Calculated properties

Calculations on CoMoTaTi (Imm2, no. 44) with r²SCAN+rVV10 yield a N(E) within ~0.2 eV of E_F of 0.835 states/eV per atom, an average electron speed at the Fermi level of 3.149 10⁵ m/s, a degree of spin polarisation around E_F of 24.66 % and a maximum site-projected spin moment of 1.525 μB. With HSEsol, we obtain for manganese(II) hexafluorotitanate (MnTiF₆) (P-1, no. 2) (remark: doubtful) a hole eff. mass (directional harmonic avg.) of 1.511 m_0. Calculations on HfIr₅Sn₄ (P4/mmm, no. 123) with LAK (remark: doubtful: it includes the strain energy of another functional's geometry) yield an E_f of -0.11 eV atom⁻¹. Calculations on germanium(IV) fluoride (GeF₄) (C2/c, no. 15) (+3% equibiaxial strain in (010)) with HSE06+D3 yield a longest F–neighbour distance in the first coordination sphere of 1.690 Å and a strain component in the direction normal to (010) of -1.655 %. With HSE, we obtain for Al₂FeIr₂MnNb₂ (P-4m2, no. 115) (remark: doubtful: the cell isn't fully relaxed) a N(E) within ~0.2 eV of E_F of 0.200 states/eV per atom, a degree of spin polarisation around E_F of 35.75 % and a maximum site-projected spin moment of 2.280 μB. Calculations on FeRe₇ (Fm-3m, no. 225) (lattice fixed to that of Mn₇Fe) with HSE yield a net magnetic moment μ of 0.00 Bohr magnetons per atom. With r²SCAN+rVV10, we obtain for PtS₄Te₄Ti₃ (P2/m, no. 10) (lattice fixed to that of Hf₃PtS₄Te₄) a N(E) within ~0.4 eV of E_F of 0.387 states/eV per atom. Calculations on Al₂Ga₂SSe₃ (P3m1, no. 156) (under 4 GPa pressure) with r²SCAN+D3(BJ) yield an a-axis length of 3.630 Å, a unit-cell edge length c of 30.48 Å, a volumetric mass density of 4.414 g/cm3, a mean nearest-neighbour distance of 2.384 Å, a shortest Se nearest-neighbour distance of 2.397 Å and a longest Se–neighbour distance in the first coordination sphere of 2.413 Å.